First-principles data

Task: estimate the ωB97M-V/SMD//B3LYP-D4 result for water attack on cluster-modeled Y2O3 (Y(OH)2(H2O)-OY(OH)2(H2O)) with Y-O bond rupture in aqueous solution (neat H₂O, hydrolytic route, 3 added explicit H₂O) (remark: this method missed its lab check; includes the metal's uptake of water; the metal may hold too few waters; forms with a further bridge, which can be much lower, were left out).
Answer: electronic energy of the reactant complex relative to the separated reactants -125.1 kJ/mol, electronic energy of the transition state relative to the separated reactants (Y-O breaks) -81.7 kJ/mol and electronic energy of the product complex relative to the separated reactants -86.5 kJ/mol

Task: estimate the ωB97M-V/SMD//B3LYP-D4 result for the hydrolysis of the Si–C bond of Si(OH)3-CH3 (a low-k organosilicate cluster model) in aqueous solution (associative mechanism, in pure water, 3 extra water molecules treated explicitly) (remark: this method missed its lab check).
Answer: electronic energy of the reactant complex relative to the separated reactants -41.8 kJ/mol, electronic energy of the first transition state relative to the separated reactants (Si-O forms and 2 H transfers) 55.9 kJ/mol, electronic energy of the intermediate relative to the separated reactants (adduct) 52.2 kJ/mol, electronic energy of the second transition state relative to the separated reactants (Si-C breaks and H transfer) 151.3 kJ/mol and electronic energy of the product complex relative to the separated reactants -117.4 kJ/mol

Q: What does ωB97M-V/SMD//B3LYP-D4 give for the aqueous oxidation of the Si-H bond of Si-H at a corner of a ten-atom cage cut from silicon and capped with H, as on a (111) face (a cluster model of silicon) by peracetic acid (3 extra explicit waters, c(etchant) = 1 mol/L, oxidation in one step) (remark: this method missed its lab check)?
A: The electronic energy of the reactant complex relative to the separated reactants is -32.9 kJ/mol and the electronic energy of the product complex relative to the separated reactants is -443.5 kJ/mol.

Task: estimate the ωB97M-V/SMD//B3LYP-D4 result for the aqueous-phase oxidation, with HO2⁻ as the oxidant, of the germanium–silicon bond in the Ge(OSiH3)3-SiH3 cluster used to model SiGe under its native oxide (microsolvated by 3 additional H2O, c(etchant) = 1 mol/L, oxidation in multiple steps) (remark: this method missed its lab check).
Answer: electronic energy of the reactant complex relative to the separated reactants -41.3 kJ/mol, electronic energy of the first intermediate relative to the separated reactants (adduct) -82.0 kJ/mol, electronic energy of the second transition state relative to the separated reactants (Si-O forms and Ge-O breaks) -55.5 kJ/mol, electronic energy of the second intermediate relative to the separated reactants (with the bond whole) -78.9 kJ/mol, electronic energy of the third transition state relative to the separated reactants (Ge-Si breaks) -82.0 kJ/mol and electronic energy of the third intermediate relative to the separated reactants (with the bond broken and nothing in its place) -146.7 kJ/mol

Task: estimate the ωB97M-V/SMD//B3LYP-D4 result for the aqueous cleavage of the Si-O bond of Si(OSi(OH)3)F2-OSi(OH)3 (a cluster model of SiO2) by OH⁻ (associative pathway, 3 additional explicit waters, etchant concentration 1 mol/L) (remark: this method missed its lab check).
Answer: electronic energy of the reactant complex relative to the separated reactants -125.9 kJ/mol, electronic energy of the first transition state relative to the separated reactants (Si-O forms and H transfer) -98.1 kJ/mol, electronic energy of the intermediate relative to the separated reactants (adduct) -157.1 kJ/mol, electronic energy of the second transition state relative to the separated reactants (Si-O breaks) -103.9 kJ/mol and electronic energy of the product complex relative to the separated reactants -122.8 kJ/mol

Task: estimate the ωB97M-V/SMD//B3LYP-D4 result for the oxidative attack of H2O2 on the Ga–P bond of the Ga(OH)2(H2O)–PH2 cluster model of GaP in water (microsolvated by 3 additional H2O, c(etchant) = 1 mol/L, oxidation in multiple steps) (remark: this method missed its lab check; includes the metal's uptake of water; the metal may hold too few waters).
Answer: electronic energy of the reactant complex relative to the separated reactants -73.7 kJ/mol, electronic energy of the first intermediate relative to the separated reactants (with the bond whole and no new group other than water on the metal after the oxidant has split) -383.3 kJ/mol, electronic energy of the second transition state relative to the separated reactants (Ga-O forms) -370.1 kJ/mol, electronic energy of the second intermediate relative to the separated reactants (with the bond whole and a new group other than water on the metal after the oxidant has split) -385.1 kJ/mol, electronic energy of the third transition state relative to the separated reactants (Ga-P breaks) -380.8 kJ/mol and electronic energy of the product complex relative to the separated reactants -404.8 kJ/mol

Q: What does ωB97M-V/SMD//B3LYP-D4 give for the aqueous cleavage of the Si-Si bond of SiH2(OH)-SiH2CH3 (a cluster model of carbon-doped silicon) by F⁻ (associative pathway, 3 additional explicit waters, etchant concentration 1 mol/L) (remark: this method missed its lab check)?
A: The electronic energy of the reactant complex relative to the separated reactants is -44.3 kJ/mol, the electronic energy of the first intermediate relative to the separated reactants (adduct) is -39.8 kJ/mol, the electronic energy of the second transition state relative to the separated reactants (Si-Si breaks) is 14.7 kJ/mol, the electronic energy of the second intermediate relative to the separated reactants (with the bond broken and a new group on the center) is 9.9 kJ/mol, the electronic energy of the third transition state relative to the separated reactants (2 H transfers) is 26.2 kJ/mol and the electronic energy of the product complex relative to the separated reactants is -133.9 kJ/mol.

Task: estimate the ωB97M-V/SMD//B3LYP-D4 result for aq. HO2⁻ oxidation of GeH3-SiH3 (Ge-Si bond, cluster model for SiGe) (microsolvated by 3 additional H2O, c(etchant) = 1 mol/L, oxidation in multiple steps) (remark: this method missed its lab check).
Answer: electronic energy of the reactant complex relative to the separated reactants -19.4 kJ/mol, electronic energy of the first transition state relative to the separated reactants (Si-O forms) -21.8 kJ/mol, electronic energy of the intermediate relative to the separated reactants (with the bond whole) -35.9 kJ/mol, electronic energy of the second transition state relative to the separated reactants (Ge-O forms, Ge-Si breaks, O-O breaks and H transfer) 0.8 kJ/mol and electronic energy of the product complex relative to the separated reactants -476.7 kJ/mol

Q: What does ωB97M-V/SMD//B3LYP-D4 give for the aqueous cleavage of the Al-N bond of [Al(OH)3-NH2]⁻ (a cluster model of AlN in an alkali) by HF with H3O⁺ (3 extra explicit H2O, [preassociated etchant] = 1 M, via initial coordination of the entering group to the metal) (remark: this method missed its lab check; includes the metal's uptake of water; the metal may hold too few waters)?
A: The electronic energy of the reactant complex relative to the separated reactants is -220.3 kJ/mol, the electronic energy of the first transition state relative to the separated reactants (Al-F forms and 3 H transfers) is -187.7 kJ/mol, the electronic energy of the intermediate relative to the separated reactants (with the bond whole and a new group other than water on the metal) is -254.0 kJ/mol, the electronic energy of the second transition state relative to the separated reactants (Al-N breaks) is -209.9 kJ/mol and the electronic energy of the product complex relative to the separated reactants is -265.9 kJ/mol.

Task: estimate the ωB97M-V/SMD//B3LYP-D4 result for HF2⁻ attack on SiH(SiH3)2-H (a cluster representing silicon) with Si–H cleavage in water (associative pathway, 6 additional explicit waters, etchant concentration 1 mol/L) (remark: this method missed its lab check).
Answer: electronic energy of the reactant complex relative to the separated reactants -16.9 kJ/mol, electronic energy of the first transition state relative to the separated reactants (Si-F forms) 41.5 kJ/mol, electronic energy of the intermediate relative to the separated reactants (adduct) 29.9 kJ/mol, electronic energy of the second transition state relative to the separated reactants (Si-H breaks and H transfer) 46.2 kJ/mol and electronic energy of the product complex relative to the separated reactants -67.1 kJ/mol

Q: What does ωB97M-V/SMD//B3LYP-D4 give for the aqueous oxidation of the Si-H bond of Si(OH)-H on an edge of a ten-atom cage cut from silicon and capped with H, as on a (100) face (a cluster model of silicon) by H2O2 (microsolvated by 3 additional H2O, c(etchant) = 1 mol/L, oxidation in multiple steps) (remark: this method missed its lab check)?
A: The electronic energy of the reactant complex relative to the separated reactants is -38.9 kJ/mol, the electronic energy of the first transition state relative to the separated reactants (Si-O forms and H transfer) is 9.4 kJ/mol, the electronic energy of the intermediate relative to the separated reactants (adduct) is 8.3 kJ/mol, the electronic energy of the second transition state relative to the separated reactants (H-O forms, Si-H breaks, O-O breaks and H transfer) is 59.6 kJ/mol and the electronic energy of the product complex relative to the separated reactants is -485.7 kJ/mol.

Task: estimate the ωB97M-V/SMD//B3LYP-D4 result for the aqueous cleavage of the Si-N bond of Si(NHSiH3)3-NH2 (a cluster model of silicon nitride) by H3PO4 (3 further explicit waters, etchant at 1 mol/L, associative path) (remark: this method missed its lab check).
Answer: electronic energy of the reactant complex relative to the separated reactants -75.4 kJ/mol, electronic energy of the first transition state relative to the separated reactants (Si-O forms) -58.8 kJ/mol, electronic energy of the first intermediate relative to the separated reactants (adduct) -105.4 kJ/mol, electronic energy of the second transition state relative to the separated reactants (H transfer) -92.8 kJ/mol, electronic energy of the second intermediate relative to the separated reactants (adduct) -115.7 kJ/mol and electronic energy of the third transition state relative to the separated reactants (Si-N breaks) -82.5 kJ/mol

Task: estimate the ωB97M-V/SMD//B3LYP-D4 result for aqueous Ge–Ge bond scission in the Ge model cluster Ge(GeH3)3–GeH3 by HF (3 additional explicit water molecules, 1 M etchant, direct pathway without adduct formation) (remark: this method missed its lab check).
Answer: electronic energy of the reactant complex relative to the separated reactants -25.5 kJ/mol, electronic energy of the transition state relative to the separated reactants (Ge-F forms, Ge-Ge breaks and 4 H transfers) 129.0 kJ/mol and electronic energy of the product complex relative to the separated reactants 1.5 kJ/mol

Task: estimate the ωB97M-V/SMD//B3LYP-D4 result for the aqueous GeF3-OGe(OH)3 + F⁻ reaction (Ge–O cleavage, GeO2 cluster model) (associative pathway, 3 additional explicit waters, etchant concentration 1 mol/L) (remark: this method missed its lab check).
Answer: electronic energy of the reactant complex relative to the separated reactants -66.6 kJ/mol, electronic energy of the first intermediate relative to the separated reactants (adduct) -153.5 kJ/mol, electronic energy of the second transition state relative to the separated reactants (Ge-O forms) -146.6 kJ/mol, electronic energy of the second intermediate relative to the separated reactants (adduct) -180.0 kJ/mol, electronic energy of the third transition state relative to the separated reactants (3 H transfers) -137.9 kJ/mol and electronic energy of the third intermediate relative to the separated reactants (adduct) -163.7 kJ/mol

Task: estimate the ωB97M-V/SMD//B3LYP-D4 result for the aqueous Si(NH2)3-NHCH3 + OH⁻ reaction (Si–N cleavage, SiCN cluster model) (associative pathway, 3 additional explicit waters, etchant concentration 1 mol/L) (remark: this method missed its lab check).
Answer: electronic energy of the reactant complex relative to the separated reactants -40.4 kJ/mol, electronic energy of the first transition state relative to the separated reactants (Si-O forms) 1.6 kJ/mol, electronic energy of the first intermediate relative to the separated reactants (adduct) -36.8 kJ/mol, electronic energy of the second transition state relative to the separated reactants (H transfer) -33.7 kJ/mol, electronic energy of the second intermediate relative to the separated reactants (adduct) -58.9 kJ/mol and electronic energy of the third transition state relative to the separated reactants (Si-N breaks) -42.1 kJ/mol

Q: What does ωB97M-V/SMD//B3LYP-D4 give for the aqueous Si(OH)F2-OSiH3 + HF2⁻ reaction (Si–O cleavage, SiO2 cluster model) (associative pathway, 3 additional explicit waters, etchant concentration 1 mol/L) (remark: this method missed its lab check)?
A: The electronic energy of the reactant complex relative to the separated reactants is -42.4 kJ/mol, the electronic energy of the first transition state relative to the separated reactants (Si-F forms) is -41.5 kJ/mol, the electronic energy of the first intermediate relative to the separated reactants (adduct) is -77.0 kJ/mol, the electronic energy of the second transition state relative to the separated reactants (Si-F forms and H transfer) is -46.0 kJ/mol, the electronic energy of the second intermediate relative to the separated reactants (adduct) is -71.7 kJ/mol and the electronic energy of the third transition state relative to the separated reactants (H transfer) is -72.3 kJ/mol.

Q: What does ωB97M-V/SMD//B3LYP-D4 give for the aqueous cleavage of the Si-O bond of Si(OSiH3)2(CH3)-OSiH3 (a cluster model of a low-k organosilicate) by water (helped by F⁻) (associative pathway, 3 additional explicit waters, etchant concentration 1 mol/L) (remark: this method missed its lab check)?
A: The electronic energy of the reactant complex relative to the separated reactants is -32.7 kJ/mol, the electronic energy of the first transition state relative to the separated reactants (Si-O forms) is -6.6 kJ/mol, the electronic energy of the intermediate relative to the separated reactants (adduct) is -8.6 kJ/mol, the electronic energy of the second transition state relative to the separated reactants (Si-O breaks and H transfer) is 34.4 kJ/mol and the electronic energy of the product complex relative to the separated reactants is -42.5 kJ/mol.

Q: What does ωB97M-V/SMD//B3LYP-D4 give for the aqueous cleavage of the Si-O bond of Si(OH)2F-OSiH3 (a cluster model of SiO2) by HF2⁻ (3 further explicit waters, etchant at 1 mol/L, associative path) (remark: this method missed its lab check)?
A: The electronic energy of the reactant complex relative to the separated reactants is -53.5 kJ/mol, the electronic energy of the first transition state relative to the separated reactants (Si-F forms) is -46.1 kJ/mol, the electronic energy of the intermediate relative to the separated reactants (adduct) is -70.7 kJ/mol, the electronic energy of the second transition state relative to the separated reactants (Si-O breaks and H transfer) is -39.0 kJ/mol and the electronic energy of the product complex relative to the separated reactants is -58.8 kJ/mol.

Q: What does ωB97M-V/SMD//B3LYP-D4 give for Ge–S bond cleavage in GeH2(OH)-SGeH3 (a cluster model of GeS2) by HBr in aqueous solution (3 extra explicit H2O, [preassociated etchant] = 1 M, direct route, no adduct) (remark: this method missed its lab check)?
A: The electronic energy of the reactant complex relative to the separated reactants is -43.4 kJ/mol, the electronic energy of the transition state relative to the separated reactants (Ge-Br forms, Ge-S breaks and H transfer) is 34.2 kJ/mol and the electronic energy of the product complex relative to the separated reactants is -12.9 kJ/mol.

Task: estimate the ωB97M-V/SMD//B3LYP-D4 result for the aqueous cleavage of the Zr-O bond of ZrF3-OZr(OH)3 (a cluster model of ZrO2) by HF2⁻ (3 further explicit waters, etchant at 1 mol/L, a path on which the metal first binds the new group) (remark: this method missed its lab check; includes the metal's uptake of water; the metal may hold too few waters; forms with a further bridge, which can be much lower, were left out).
Answer: electronic energy of the reactant complex relative to the separated reactants -173.9 kJ/mol, electronic energy of the first transition state relative to the separated reactants (Zr-F forms and H transfer) -143.6 kJ/mol, electronic energy of the first intermediate relative to the separated reactants (with the bond whole and a new group other than water on the metal) -225.6 kJ/mol, electronic energy of the second transition state relative to the separated reactants (Zr-F forms and H transfer) -174.4 kJ/mol, electronic energy of the second intermediate relative to the separated reactants (with the bond whole and a new group other than water on the metal) -257.1 kJ/mol and electronic energy of the third transition state relative to the separated reactants (2 H transfers) -209.6 kJ/mol

Task: estimate the ωB97M-V/SMD//B3LYP-D4 result for attack by H2O2, with retention of its O–O bond, that ruptures the Sc–O bond of a Sc(OH)2(H2O)-OSc(OH)2(H2O) cluster representing Sc2O3 in aqueous medium (plus 3 explicit H2O, etchant conc. 1 M, route beginning with attachment of the incoming group to the metal) (remark: this method missed its lab check; includes the metal's uptake of water; the metal may hold too few waters; forms with a further bridge, which can be much lower, were left out).
Answer: electronic energy of the reactant complex relative to the separated reactants -138.3 kJ/mol, electronic energy of the first transition state relative to the separated reactants (Sc-O forms) -125.8 kJ/mol, electronic energy of the first intermediate relative to the separated reactants (with the bond whole and a new group other than water on the metal) -144.8 kJ/mol, electronic energy of the second transition state relative to the separated reactants (H transfer) -138.1 kJ/mol, electronic energy of the second intermediate relative to the separated reactants (with the bond whole and a new group other than water on the metal) -166.5 kJ/mol and electronic energy of the third transition state relative to the separated reactants (Sc-O breaks) -123.2 kJ/mol

Q: What does ωB97M-V/SMD//B3LYP-D4 give for the splitting of the silicon model compound SiH2(OH)-SiH2OH at the Si-Si bond by HF in water (associative pathway, 3 additional explicit waters, etchant concentration 1 mol/L) (remark: this method missed its lab check)?
A: The electronic energy of the reactant complex relative to the separated reactants is -36.7 kJ/mol, the electronic energy of the first transition state relative to the separated reactants (Si-F forms) is -13.9 kJ/mol, the electronic energy of the first intermediate relative to the separated reactants (adduct) is -19.6 kJ/mol, the electronic energy of the second transition state relative to the separated reactants (Si-Si breaks) is 15.5 kJ/mol, the electronic energy of the second intermediate relative to the separated reactants (with the bond broken and a new group on the center) is 6.0 kJ/mol and the electronic energy of the third transition state relative to the separated reactants (4 H transfers) is 19.0 kJ/mol.

Task: estimate the ωB97M-V/SMD//B3LYP-D4 result for F⁻-induced scission of the Ge-H bond of GeH(GeH3)2-H (a Ge model cluster) in water (1 further explicit water, etchant at 1 mol/L, direct path with no adduct) (remark: this method missed its lab check; with so few waters the separated reactants lie too high, so the etchant seems too reactive).
Answer: electronic energy of the reactant complex relative to the separated reactants -12.9 kJ/mol, electronic energy of the transition state relative to the separated reactants (Ge-F forms, Ge-H breaks and H transfer) 115.4 kJ/mol and electronic energy of the product complex relative to the separated reactants 10.5 kJ/mol

Task: estimate the ωB97M-V/SMD//B3LYP-D4 result for the aqueous GeCl2(OH)-OGeH3 + HF2⁻ reaction (Ge–O cleavage, GeO2 cluster model) (associative pathway, 3 additional explicit waters, etchant concentration 1 mol/L) (remark: this method missed its lab check).
Answer: electronic energy of the reactant complex relative to the separated reactants -47.8 kJ/mol, electronic energy of the first transition state relative to the separated reactants (Ge-F forms) -33.9 kJ/mol, electronic energy of the first intermediate relative to the separated reactants (adduct) -71.5 kJ/mol, electronic energy of the second transition state relative to the separated reactants (Ge-F forms and 3 H transfers) -40.1 kJ/mol, electronic energy of the second intermediate relative to the separated reactants (adduct) -94.6 kJ/mol and electronic energy of the third transition state relative to the separated reactants (Ge-O breaks) -62.5 kJ/mol

Task: estimate the ωB97M-V/SMD//B3LYP-D4 result for cleavage of the Si–O bond in Si(OSiH3)2(CH3)-OSiH3, a molecular model of low-k organosilicate glass, by aqueous H3PO4 (associative pathway, 3 additional explicit waters, etchant concentration 1 mol/L) (remark: this method missed its lab check).
Answer: electronic energy of the reactant complex relative to the separated reactants -38.9 kJ/mol, electronic energy of the first transition state relative to the separated reactants (Si-O forms) 1.9 kJ/mol, electronic energy of the intermediate relative to the separated reactants (adduct) 2.6 kJ/mol, electronic energy of the second transition state relative to the separated reactants (Si-O breaks and H transfer) 18.1 kJ/mol and electronic energy of the product complex relative to the separated reactants -46.4 kJ/mol

Q: What does ωB97M-V/SMD//B3LYP-D4 give for Si–H bond oxidation by peracetic acid (PAA) in water for the Si(GeH3)(SiH3)(OH)-H cluster model of SiGe (microsolvated by 3 additional H2O, c(etchant) = 1 mol/L, oxidation in multiple steps) (remark: this method missed its lab check)?
A: The electronic energy of the reactant complex relative to the separated reactants is -40.1 kJ/mol, the electronic energy of the first transition state relative to the separated reactants (Si-O forms and 2 H transfers) is 11.8 kJ/mol, the electronic energy of the first intermediate relative to the separated reactants (adduct) is 9.3 kJ/mol, the electronic energy of the second transition state relative to the separated reactants (2 H transfers) is 12.0 kJ/mol, the electronic energy of the second intermediate relative to the separated reactants (adduct) is -22.6 kJ/mol and the electronic energy of the third transition state relative to the separated reactants (H-O forms, Si-H breaks, O-O breaks and 3 H transfers) is 48.0 kJ/mol.

Q: What does ωB97M-V/SMD//B3LYP-D4 give for the aqueous Si–Ge cleavage reaction between HF2⁻ and Si(OSiH3)3-GeH3 (a molecular model of SiGe with a native oxide overlayer) (associative pathway, 3 additional explicit waters, etchant concentration 1 mol/L) (remark: this method missed its lab check)?
A: The electronic energy of the reactant complex relative to the separated reactants is -28.3 kJ/mol, the electronic energy of the first transition state relative to the separated reactants (Si-F forms) is -29.6 kJ/mol, the electronic energy of the first intermediate relative to the separated reactants (adduct) is -39.5 kJ/mol, the electronic energy of the second transition state relative to the separated reactants (Si-Ge breaks) is -17.5 kJ/mol, the electronic energy of the second intermediate relative to the separated reactants (with the bond broken and a new group on the center) is -38.4 kJ/mol and the electronic energy of the third transition state relative to the separated reactants (2 H transfers) is -29.7 kJ/mol.

Task: estimate the ωB97M-V/SMD//B3LYP-D4 result for Ti–O bond cleavage in Ti(OH)2F-OTi(OH)3 (a cluster model of TiO2) by HCl in aqueous solution (3 extra explicit H2O, [preassociated etchant] = 1 M, via initial coordination of the entering group to the metal) (remark: this method missed its lab check; includes the metal's uptake of water; the metal may hold too few waters; forms with a further bridge, which can be much lower, were left out).
Answer: electronic energy of the reactant complex relative to the separated reactants -91.6 kJ/mol, electronic energy of the first transition state relative to the separated reactants (Ti-Cl forms) -54.8 kJ/mol, electronic energy of the first intermediate relative to the separated reactants (with the bond whole and a new group other than water on the metal) -93.4 kJ/mol, electronic energy of the second transition state relative to the separated reactants (H transfer) -58.3 kJ/mol, electronic energy of the second intermediate relative to the separated reactants (with the bond whole and a new group other than water on the metal) -72.4 kJ/mol and electronic energy of the third transition state relative to the separated reactants (Ti-O breaks) -68.6 kJ/mol

Q: What does ωB97M-V/SMD//B3LYP-D4 give for the aqueous cleavage of the Ti-N bond of Ti(OOH)(OH)2-NHTi(OH)3 (a cluster model of titanium nitride in peroxide) by HF with H3O⁺ (3 extra explicit H2O, [preassociated etchant] = 1 M, via initial coordination of the entering group to the metal) (remark: this method missed its lab check; includes the metal's uptake of water; the metal may hold too few waters; forms with a further bridge, which can be much lower, were left out)?
A: The electronic energy of the reactant complex relative to the separated reactants is -83.4 kJ/mol, the electronic energy of the first transition state relative to the separated reactants (Ti-F forms and H transfer) is -67.7 kJ/mol, the electronic energy of the intermediate relative to the separated reactants (with the bond whole and a new group other than water on the metal) is -132.9 kJ/mol and the electronic energy of the product complex relative to the separated reactants is -167.0 kJ/mol.

Q: What does ωB97M-V/SMD//B3LYP-D4 give for the aqueous cleavage of the B-N bond of B(OH)2-NHBH2 (a cluster model of boron nitride) by acid hydrolysis with H3O⁺ (associative pathway, 3 additional explicit waters, etchant concentration 1 mol/L) (remark: this method missed its lab check; probably too high, as the hydronium must stay beside the bond)?
A: The electronic energy of the reactant complex relative to the separated reactants is -30.2 kJ/mol, the electronic energy of the first transition state relative to the separated reactants (B-O forms) is 0.4 kJ/mol, the electronic energy of the first intermediate relative to the separated reactants (adduct) is -3.0 kJ/mol, the electronic energy of the second transition state relative to the separated reactants (H transfer) is 42.0 kJ/mol, the electronic energy of the second intermediate relative to the separated reactants (adduct) is 11.6 kJ/mol and the electronic energy of the third transition state relative to the separated reactants (B-N breaks and H transfer) is 11.7 kJ/mol.

Q: What does ωB97M-V/SMD//B3LYP-D4 give for the aqueous oxidation of the In-P bond of In(OH)2(H2O)-PH2 (a cluster model of InP) by H2O2 (3 further explicit waters, etchant at 1 mol/L, multistep oxidation) (remark: this method missed its lab check; includes the metal's uptake of water; the metal may hold too few waters)?
A: The electronic energy of the reactant complex relative to the separated reactants is -84.7 kJ/mol, the electronic energy of the first intermediate relative to the separated reactants (with the bond whole and no new group other than water on the metal after the oxidant has split) is -352.1 kJ/mol, the electronic energy of the second transition state relative to the separated reactants (2 H transfers) is -353.0 kJ/mol, the electronic energy of the second intermediate relative to the separated reactants (with the bond whole and no new group other than water on the metal after the oxidant has split) is -399.6 kJ/mol, the electronic energy of the third transition state relative to the separated reactants (In-O forms) is -377.4 kJ/mol and the electronic energy of the third intermediate relative to the separated reactants (with the bond whole and a new group other than water on the metal after the oxidant has split) is -399.4 kJ/mol.

Task: estimate the ωB97M-V/SMD//B3LYP-D4 result for the aqueous cleavage of the Si-As bond of SiH2(OH)-AsH2 (a cluster model of arsenic-doped silicon) by HF (associative pathway, 3 additional explicit waters, etchant concentration 1 mol/L) (remark: this method missed its lab check).
Answer: electronic energy of the reactant complex relative to the separated reactants -27.2 kJ/mol, electronic energy of the first transition state relative to the separated reactants (Si-F forms and 2 H transfers) 1.8 kJ/mol, electronic energy of the intermediate relative to the separated reactants (adduct) -6.0 kJ/mol, electronic energy of the second transition state relative to the separated reactants (Si-As breaks and 2 H transfers) 11.3 kJ/mol and electronic energy of the product complex relative to the separated reactants -106.6 kJ/mol